DFT results

When the (Hf_Al–Mg_Al) defect complex in theta-aluminum oxide (in its lowest form at each charge) is calculated with HSE06 (remark: the supercell may bias an open shell's anisotropy; not checked against measurements), the change in defect formation energy at -1.5% volumetric strain under hydrostatic deformation, charge state -1, Fermi level at the VBM is 329 meV, the change in defect formation energy at +1.5% volumetric strain under hydrostatic deformation, charge state -1, Fermi level at the VBM is -325 meV, the strain-induced shift in formation energy under -2% in-plane biaxial strain on (001), q = -1, EF = E_VBM is 792 meV, the strain-induced shift in formation energy under +2% in-plane biaxial strain on (001), q = -1, EF = E_VBM is -811 meV, the formation energy change ΔE_form at the VBM for defect charge -1 (uniaxial stress ∥ [100], -1% strain) is 98 meV and the formation energy change ΔE_form at the VBM for defect charge -1 (uniaxial stress ∥ [100], +1% strain) is -97 meV.

When the (F_O–Sc_Zr) defect complex in monoclinic zirconium dioxide [P2₁/c] (in its lowest form at each charge) is calculated with HSE06 (remark: not checked against measurements), the formation energy relative to the unstrained crystal at -1.5% hydrostatic volume strain, defect charge 0 is -4 meV, the formation energy relative to the unstrained crystal at +1.5% hydrostatic volume strain, defect charge 0 is 6 meV, the change in defect formation energy at -2% biaxial strain in the (001) plane for charge state 0 is -32 meV, the change in defect formation energy at +2% biaxial strain in the (001) plane for charge state 0 is 10 meV, the change in defect formation energy at -1% strain under uniaxial stress along [100], charge state 0 is 6 meV and the change in defect formation energy at +1% strain under uniaxial stress along [100], charge state 0 is -7 meV.

We ran HSE06 on the (S_O–Hᵢ) defect complex in baddeleyite-type hafnia (in its lowest form at each charge) (remark: not checked against measurements) and found that its change in defect formation energy at -1.5% volumetric strain under hydrostatic deformation, charge state -1, Fermi level at the VBM is 133 meV, its change in defect formation energy at +1.5% volumetric strain under hydrostatic deformation, charge state -1, Fermi level at the VBM is -116 meV, its strain-induced shift in formation energy under -2% in-plane biaxial strain on (001), q = -1, EF = E_VBM is 667 meV, its strain-induced shift in formation energy under +2% in-plane biaxial strain on (001), q = -1, EF = E_VBM is -598 meV, its formation energy change ΔE_form at the VBM for defect charge -1 (uniaxial stress ∥ [100], -1% strain) is 89 meV and its formation energy change ΔE_form at the VBM for defect charge -1 (uniaxial stress ∥ [100], +1% strain) is -95 meV.

When Al on In's site next to Mo on In's site in bixbyite In2O3 [Ia-3] (in its lowest form at each charge) is calculated with HSE06 (remark: the supercell may bias an open shell's anisotropy; not checked against measurements), the change in defect formation energy at -1.5% volumetric strain under hydrostatic deformation, charge state +1, Fermi level at the VBM is -254 meV, the change in defect formation energy at +1.5% volumetric strain under hydrostatic deformation, charge state +1, Fermi level at the VBM is 242 meV, the change in defect formation energy at -2% biaxial strain in the (001) plane, most favorable orientation, charge state +1, Fermi level at the VBM is -343 meV, the formation energy at -1% strain under [110] uniaxial stress relative to the unstrained crystal, charge state +1, energetically most favourable orientation, Fermi level at the valence band maximum is -78 meV and the formation energy at +1% strain under [110] uniaxial stress relative to the unstrained crystal, charge state +1, energetically most favourable orientation, Fermi level at the valence band maximum is 42 meV.

We ran HSE06 on Be on Si's site next to interstitial F in 4H-SiC [P63mc] (in its lowest form at each charge) (remark: the pair may not be bound; not checked against measurements) and found that its change in defect formation energy at -1.5% volumetric strain under hydrostatic deformation, charge state -3, Fermi level at the VBM is 196 meV, its change in defect formation energy at +1.5% volumetric strain under hydrostatic deformation, charge state -3, Fermi level at the VBM is -199 meV, its strain-induced shift in formation energy under -2% in-plane biaxial strain on (001), q = -3, EF = E_VBM is 231 meV, its strain-induced shift in formation energy under +2% in-plane biaxial strain on (001), q = -3, EF = E_VBM is -789 meV, its formation energy at -1% strain under [100] uniaxial stress relative to the unstrained crystal, charge state -3, energetically most favourable orientation, Fermi level at the valence band maximum is -117 meV and its formation energy at +1% strain under [100] uniaxial stress relative to the unstrained crystal, charge state -3, energetically most favourable orientation, Fermi level at the valence band maximum is -226 meV.

We ran HSE06 on Al on Si's site next to N on O's site in alpha-quartz SiO2 [P3221] (in its lowest form at each charge) (remark: the supercell may bias an open shell's anisotropy; not checked against measurements) and found that its formation energy relative to the unstrained crystal at -1.5% hydrostatic volume strain, defect charge 0 is 49 meV, its formation energy relative to the unstrained crystal at +1.5% hydrostatic volume strain, defect charge 0 is -48 meV, its change in defect formation energy at -2% biaxial strain in the (001) plane for charge state 0 is 126 meV, its change in defect formation energy at +2% biaxial strain in the (001) plane for charge state 0 is -129 meV, its formation energy at -1% strain under [100] uniaxial stress relative to the unstrained crystal, charge state 0, energetically most favourable orientation is 2 meV and its formation energy at +1% strain under [100] uniaxial stress relative to the unstrained crystal, charge state 0, energetically most favourable orientation is -55 meV.

When the (S_N–S_N) defect complex in wurtzite aluminum nitride (in its lowest form at each charge) is calculated with HSE06 (remark: not checked against measurements), the change in defect formation energy at -1.5% volumetric strain under hydrostatic deformation, charge state -1, Fermi level at the VBM is 634 meV, the change in defect formation energy at +1.5% volumetric strain under hydrostatic deformation, charge state -1, Fermi level at the VBM is -624 meV, the strain-induced shift in formation energy under -2% in-plane biaxial strain on (001), q = -1, EF = E_VBM is 1204 meV, the strain-induced shift in formation energy under +2% in-plane biaxial strain on (001), q = -1, EF = E_VBM is -1288 meV, the formation energy at -1% strain under [100] uniaxial stress relative to the unstrained crystal, charge state -1, energetically most favourable orientation, Fermi level at the valence band maximum is 188 meV and the formation energy at +1% strain under [100] uniaxial stress relative to the unstrained crystal, charge state -1, energetically most favourable orientation, Fermi level at the valence band maximum is -244 meV.

When the point defect Na_Ga in zinc-blende gallium(III) arsenide [F4̄3m] (in its lowest form at each charge) is calculated with HSE06 (remark: the spin is unsure), the formation energy relative to the unstrained crystal at -1.5% hydrostatic volume strain, defect charge 0 is 95 meV, the formation energy relative to the unstrained crystal at +1.5% hydrostatic volume strain, defect charge 0 is -98 meV, the formation energy relative to the unstrained crystal at -2% biaxial strain in the (001) plane, most stable orientation, defect charge 0 is 64 meV, the formation energy relative to the unstrained crystal at +2% biaxial strain in the (001) plane, most stable orientation, defect charge 0 is -228 meV, the formation energy at -1% strain under [110] uniaxial stress relative to the unstrained crystal, charge state 0, energetically most favourable orientation is 20 meV and the formation energy at +1% strain under [110] uniaxial stress relative to the unstrained crystal, charge state 0, energetically most favourable orientation is -62 meV.

When the (Cd_Ga–Mn_Ga) defect complex in wurtzite gallium(III) nitride (in its lowest form at each charge) is calculated with HSE06 (remark: not checked against measurements), the change in defect formation energy at -1.5% volumetric strain under hydrostatic deformation, charge state +1, Fermi level at the VBM is 123 meV, the change in defect formation energy at +1.5% volumetric strain under hydrostatic deformation, charge state +1, Fermi level at the VBM is -122 meV, the strain-induced shift in formation energy under -2% in-plane biaxial strain on (001), q = +1, EF = E_VBM is 284 meV, the strain-induced shift in formation energy under +2% in-plane biaxial strain on (001), q = +1, EF = E_VBM is -187 meV, the formation energy at -1% strain under [100] uniaxial stress relative to the unstrained crystal, charge state +1, energetically most favourable orientation, Fermi level at the valence band maximum is 86 meV and the formation energy at +1% strain under [100] uniaxial stress relative to the unstrained crystal, charge state +1, energetically most favourable orientation, Fermi level at the valence band maximum is -19 meV.

When the (Mg_Ga–V_P) defect complex in zinc-blende gallium(III) phosphide (in its lowest form at each charge) is calculated with HSE06 (remark: not checked against measurements), the change in defect formation energy at -1.5% volumetric strain under hydrostatic deformation, charge state -1, Fermi level at the VBM is -109 meV, the change in defect formation energy at +1.5% volumetric strain under hydrostatic deformation, charge state -1, Fermi level at the VBM is 87 meV, the change in defect formation energy at -2% biaxial strain in the (001) plane, most favorable orientation, charge state -1, Fermi level at the VBM is -461 meV, the change in defect formation energy at +2% biaxial strain in the (001) plane, most favorable orientation, charge state -1, Fermi level at the VBM is -109 meV, the formation energy at -1% strain under [110] uniaxial stress relative to the unstrained crystal, charge state -1, energetically most favourable orientation, Fermi level at the valence band maximum is -166 meV and the formation energy at +1% strain under [110] uniaxial stress relative to the unstrained crystal, charge state -1, energetically most favourable orientation, Fermi level at the valence band maximum is -53 meV.

When Hf on Ga's site next to Zn on Ga's site in beta-Ga2O3 [C2/m] (in its lowest form at each charge) is calculated with HSE06 (remark: the supercell may bias an open shell's anisotropy; not checked against measurements), the change in defect formation energy at -1.5% volumetric strain under hydrostatic deformation, charge state +1, Fermi level at the VBM is 203 meV, the change in defect formation energy at +1.5% volumetric strain under hydrostatic deformation, charge state +1, Fermi level at the VBM is -200 meV, the strain-induced shift in formation energy under -2% in-plane biaxial strain on (001), q = +1, EF = E_VBM is 452 meV, the strain-induced shift in formation energy under +2% in-plane biaxial strain on (001), q = +1, EF = E_VBM is -393 meV, the formation energy change ΔE_form at the VBM for defect charge +1 (uniaxial stress ∥ [100], -1% strain) is 77 meV and the formation energy change ΔE_form at the VBM for defect charge +1 (uniaxial stress ∥ [100], +1% strain) is -75 meV.